β-Ti(H2PO4)(PO4) by r2SCAN+rVV10 (remark: without LO-TO splitting) → top zone-centre optical mode 3608 cm-1
Sc2O2Se in P63/mmc, holes by HSE06 with spin–orbit coupling → peak thermoelectric power factor per relaxation time at 600 K for a thermopower magnitude of 100 μV/K or more 14 ×10¹⁰ W/(m K² s), peak thermoelectric power factor per relaxation time at 900 K for a thermopower magnitude of 100 μV/K or more 30 ×10¹⁰ W/(m K² s)
hexagonal CaCuSb in P6_3/mmc, #194 by HSE06 with spin–orbit coupling → σ_a/τ (undoped, 300 K) 0.43 ×10¹⁸ per Ω m s, σ_a/τ (undoped, 600 K) 2.9 ×10¹⁸ per Ω m s, σ_a/τ (undoped, 900 K) 6.6 ×10¹⁸ per Ω m s, conductivity-to-relaxation-time ratio (undoped, c direction, 300 K) 0.11 ×10¹⁸ per Ω m s, conductivity-to-relaxation-time ratio (undoped, c direction, 600 K) 0.85 ×10¹⁸ per Ω m s, conductivity-to-relaxation-time ratio (undoped, c direction, 900 K) 2.2 ×10¹⁸ per Ω m s
CsGaS2-mC16 by r2SCAN+rVV10 → ΔE_hull 26 meV atom⁻¹, E_coh 3.75 eV atom⁻¹, ρ_calc 3.67 g/cc
Gd3MnGaS7 in P63, at 600 K by DFT (r2SCAN) → lattice thermal conductivity κ_L in the a direction 0.84 W/(m K), κ_lat (b axis) 0.84 W/(m K), LTC along the c-axis 1.2 W/(m K)
monoclinic LiYSiO4 in P2_1/c, #14 by DFT (r2SCAN) → RMS atomic displacement (Si, a axis, 298 K) 0.060 Å, r.m.s. amplitude of vibration of silicon parallel to the b axis at 298 K 0.069 Å, rms vibrational amplitude of silicon in the c direction at 298 K 0.063 Å, RMS atomic displacement (O, a axis, 298 K) 0.080 Å, r.m.s. amplitude of vibration of oxygen parallel to the b axis at 298 K 0.080 Å, rms vibrational amplitude of oxygen in the c direction at 298 K 0.082 Å
SrMg5Sb4 in P-3m1 by r2SCAN+rVV10 → rms vibrational amplitude of strontium in the c direction at 298 K 0.105 Å, root mean square atomic displacement (Sr, ⊥ c, 298 K) 0.107 Å, rms vibrational amplitude of magnesium in the c direction at 298 K 0.126 Å, root mean square atomic displacement (Mg, ⊥ c, 298 K) 0.126 Å, rms vibrational amplitude of antimony in the c direction at 298 K 0.101 Å, root mean square atomic displacement (Sb, ⊥ c, 298 K) 0.103 Å
Cd4TeSe2S in I-42m, at 300 K by r2SCAN+rVV10 → lattice thermal conductivity κ_L 4.1 W/(m K), phonon thermal conductivity of the isotopically pure crystal 4.1 W/(m K), phonon thermal conductivity κ_ph in grains of size 100 nm 1.9 W/(m K), lattice thermal diffusivity 3.0 mm²/s, constant-volume heat capacity 1.37 MJ/(m³ K), C_v-weighted anharmonic phonon linewidth as % of frequency 2.6
La4Si2O7S3 in I41/amd, at 300 K by DFT (r2SCAN) → 100 × F_cubic/F_harmonic at classical thermal displacements 14, % of heat-carrying phonon scattering from 4ph processes 23, percentage contribution of tunneling to thermal conductivity 25
Na5AuP2 in P63/mmc by DFT (r2SCAN) (remark: has imaginary modes; without LO-TO splitting) → top zone-centre optical mode 353 cm-1
SrGeF in R-3m, at 300 K by DFT (r2SCAN) → phonon frequency at which cumulative κ_lat reaches 50% of the total 65 cm-1, phonon frequency at which cumulative κ_lat reaches 90% of the total 127 cm-1
Ba3ErRu2O9 in P63/mmc by DFT (r2SCAN) → max. phonon frequency 797 cm-1, ⟨ω_ph⟩ 295 cm-1, equivalent Debye temperature for the first phonon frequency moment 566 K, width of the largest phonon bandgap 56 cm-1, ZPE 54.9 meV atom⁻¹, heat capacity per unit mass at constant volume and 298 K 0.331 J/(g K)